DFT results

SrNi$_{3}$Au$_{2}$ (#191) was studied in r2SCAN, where its optical absorption per unit volume of a small spherical particle in water between 400 and 700 nm equals 19 μm²/μm³ and its optical absorption per unit volume of a small spherical particle in water between 700 and 1350 nm equals 5.1 μm²/μm³.